Nb3As4 (Cm) / r²SCAN+rVV10 / mass density: 7.75 g/cm³ / energy above the lowest-energy combination of other phases: 11 meV per atom / atomisation energy per atom: 5.38 eV/atom / density of states at the Fermi energy: 0.16 per eV per atom
Cu₂Ge₃O₈ (C2/m) / r²SCAN+U / mass density: 5.87 g/cm³ / energy above the lowest-energy combination of other phases: 61 meV per atom
BaBiSbSe₂ (P2₁/m), spin polarisation off / r²SCAN / mass density: 6.20 g/cm³ / atomisation energy per atom: 3.47 eV/atom / density of states at the Fermi energy: 0.023 per eV per atom
Cu₃AlO₆ (P1̄) / r²SCAN / mass density: 4.67 g/cm³ / energy above the lowest-energy combination of other phases: 169 meV per atom / atomisation energy per atom: 4.36 eV/atom
Pt3Ga5 (P63mc), no spin / r²SCAN / mass density: 11.38 g/cm³ / atomisation energy per atom: 4.45 eV/atom / density of states at the Fermi energy: 0.304 per eV per atom
LaMnNi₂ (R3̄m) / r²SCAN / mass density: 7.90 g/cm³ / energy above the lowest-energy combination of other phases: 49 meV per atom / atomisation energy per atom: 4.35 eV/atom / density of states at the Fermi energy: 0.67 per eV per atom
AgAu₅Se₃ (C2/m) / r²SCAN+rVV10 / mass density: 11.14 g/cm³ / energy above the lowest-energy combination of other phases: 32 meV per atom / atomisation energy per atom: 3.42 eV/atom / density of states at the Fermi energy: 0.12 per eV per atom
CaAs₂Se₄ (P4₁2₁2) / r²SCAN / mass density: 4.10 g/cm³ / energy above the lowest-energy combination of other phases: 86 meV per atom / atomisation energy per atom: 3.24 eV/atom
CaIn₄S₅ (Imm2) / r²SCAN+rVV10 / mass density: 4.83 g/cm³ / energy above the lowest-energy combination of other phases: 99 meV per atom / atomisation energy per atom: 3.78 eV/atom / density of states at the Fermi energy: 0.08 per eV per atom
LaScC2 (C2/m) / r²SCAN+rVV10 / mass density: 4.86 g/cm³ / energy above the lowest-energy combination of other phases: 136 meV per atom / atomisation energy per atom: 6.30 eV/atom / density of states at the Fermi energy: 0.21 per eV per atom
wurtzite BeTe (P63mc) / r²SCAN+rVV10 / mass density: 5.06 g/cm³ / atomisation energy per atom: 3.65 eV/atom; vs measured: BeTe (F-43m): cohesive energy 3.43 eV per atom (heats of formation); BeTe (zincblende, F-43m): density 5.09 g/cm³ (calculated density)
InTiO (P321) / r²SCAN / mass density: 6.11 g/cm³ / energy above the lowest-energy combination of other phases: 163 meV per atom / atomisation energy per atom: 5.01 eV/atom / density of states at the Fermi energy: 0.48 per eV per atom